DFT results

orthorhombic GaCrSe3 (No. 62) by r²SCAN+rVV10 -> net magnetization 0.00 μB per atom
HoPt4 (Cmmm), (151) surface by r²SCAN -> E_surf 1.65 J m-2
Ag4Bi2O5 (Pnna) by r²SCANh -> calculated smallest direct band-gap energy Eg,dir 2.86 eV, calculated band-gap energy (incl. SOC) 2.69 eV, crystal density 8.46 g cm⁻³, ΔE vs. competing phases 3 meV atom⁻¹
cubic RhSn (No. 198) by r²SCAN -> bulk modulus B0 160 GPa
orthorhombic BaNd2NiO5 (No. 71) by r²SCAN+U -> bulk modulus B0 132 GPa
tetragonal Hg4Te3S (No. 115) by HSE -> net magnetization 0.00 μB per atom
CuPt-ordered InGaAs2, (10-14)-oriented surface by r²SCAN -> E_surf 0.78 J m-2
rhombohedral AlGeTe3 (No. 148) by r²SCAN+rVV10 -> ε(0) 14.4
Sb2TeS2 (R-3m) by strained cells' stresses (r²SCAN+rVV10) -> longitudinal elastic constant cl (input to AMSET) 62 GPa
orthorhombic Cs2Sn2O3 (No. 62) by strained cells' levels (r²SCAN, without spin-orbit coupling) -> electron deformation potential 1.2 eV
CdAs2 (I4122) by r²SCAN+rVV10 -> κL along the highest-κ direction at 300 K (r2SCAN, BTE) 5.51 W/(m·K)
tetragonal Zr4CuP (No. 124), (310)-oriented surface by r²SCAN -> E_surf 1.96 J m-2
orthorhombic Ba2SiO4 (Pnma), temperature: 300, mass of: Ba, mass: 87.6 by Boltzmann equation in r²SCAN, with Ba's mass set to 87.6 -> average lattice thermal conductivity at 300 K (BTE, r2SCAN) with the atomic mass of one element changed 1.32 W/(m·K), maximum directional κL at 300 K from the r2SCAN phonon Boltzmann transport equation with one element's mass modified 1.46 W/(m·K), r2SCAN BTE phonon thermal conductivity κph in the direction of poorest heat conduction at 300 K, with one element assigned a different mass 1.16 W/(m·K), lattice thermal conductivity anisotropy κ_max/κ_min at 300 K with one element's mass changed (BTE, r2SCAN) 1.25, κ_lat (avg., isotopically pure, 300 K, r2SCAN-BTE, mass of one element modified) 1.33 W/(m·K), mean phonon Γ/ω at 300 K (r2SCAN BTE, atomic mass of one species altered) 4.65 %
tetragonal RbLa2Mn2O7 (No. 139) by r²SCAN -> calculated energy band gap 0.00 eV
tetragonal Na2HgGeTe4 (No. 82) by HSEsol -> calculated energy band gap 1.72 eV
triclinic barium pyroarsenate (No. 2) by HSE -> calculated smallest direct band-gap energy Eg,dir 5.61 eV, calculated band-gap energy (incl. SOC) 5.59 eV